Crystal & Symmetry & Case & Theory & Remark & Result \\
\hline
IrZnF₆ & R-3, #148 & - & BEEF-vdW & - & DOS within ~0.2 eV of E_F 0.804 states/eV per atom; degree of spin polarisation around E_F -98.44 %; largest on-site spin moment 0.698 Bohr magnetons \\
Sn₂AlAu₄Ag & Pmm2, #25 & at the lattice parameters of AgAu₄InSn₂ & r2SCAN meta-GGA & doubtful: it relaxed to a cell whose proportions differ from the given one's by over 8% & DOS within ~0.2 eV of E_F 0.366 states/eV per atom \\
Hf₅Te₄ & I4/m, #87 & (001) biaxial strain, ε_∥ = +1%, ε_⊥ = 0 & BLYP & - & DOS within ~0.2 eV of E_F 0.579 states/eV per atom \\
NbSc₂B₆ & P6/mmm, #191 & sheared by +3.6% between the [11-20] and [1-100] axes & HSE06 hybrid DFT & - & DOS within ~0.2 eV of E_F 0.136 states/eV per atom \\
SnCoMg & P4/nmm, #129 & - & GGA-PBEsol & - & DOS within ~0.2 eV of E_F 0.727 states/eV per atom; degree of spin polarisation around E_F 9.30 %; G_H 25.66 GPa; VRH-averaged elastic modulus E 69.21 GPa; elastic modulus C11 131.9 GPa; elastic modulus C12 28.03 GPa \\
Co2IrNi3Ga2 & P-4m2 & +1.5% biaxial strain in the (001) plane & AM05 & - & DOS within ~0.2 eV of E_F 1.017 states/eV per atom; degree of spin polarisation around E_F -57.50 %; largest on-site spin moment 1.520 Bohr magnetons \\
Sn₂GaAu₂ & Cmc2₁, #36 & uniaxial strain ε = +1.2% along [010] & DFT-LDA & - & DOS within ~0.2 eV of E_F 0.258 states/eV per atom \\
perovskite-type Rh₃LaB & - & - & WC & - & DOS within ~0.2 eV of E_F 0.734 states/eV per atom; G_H 71.49 GPa; VRH-averaged elastic modulus E 189.9 GPa; elastic modulus C11 319.3 GPa; elastic modulus C12 116.3 GPa; elastic modulus C44 56.36 GPa \\
Ag₃Ti₂ & I4/mmm, #139 & - & GGA-PBEsol & - & DOS within ~0.2 eV of E_F 0.960 states/eV per atom; degree of spin polarisation around E_F -2.98 %; largest on-site spin moment 0.484 Bohr magnetons \\
ordered Y₂CoIn₀.₅Ga₁.₅ & Cm, #8 & uniaxial strain ε = +3% along [010] & r2SCAN meta-GGA & - & DOS within ~0.2 eV of E_F 0.870 states/eV per atom \\
V₂NiCoP₄ & P-3m1, #164 & - & r2SCAN meta-GGA & - & DOS within ~0.2 eV of E_F 0.516 states/eV per atom \\
Ni₆PdMn₂ & C2/m, #12 & - & GGA-PBEsol & - & DOS within ~0.2 eV of E_F 1.447 states/eV per atom; degree of spin polarisation around E_F -10.33 %; largest on-site spin moment 3.172 Bohr magnetons \\
La₄O₃ & I4/mmm, #139 & - & r2SCAN meta-GGA & - & DOS within ~0.2 eV of E_F 0.648 states/eV per atom \\
Ni2PdSn2 & P3m1 & - & r2SCAN meta-GGA & - & DOS within ~0.2 eV of E_F 0.432 states/eV per atom \\
PbInTi₄N₂ & P-6m2, #187 & - & r2SCAN-L & - & DOS within ~0.2 eV of E_F 0.665 states/eV per atom \\
TiNbCo2Si4 & P-4m2 & - & r2SCAN meta-GGA & doubtful: the average over energy may be far from the value at the Fermi level itself, and can even change the other way & DOS within ~0.2 eV of E_F 0.668 states/eV per atom \\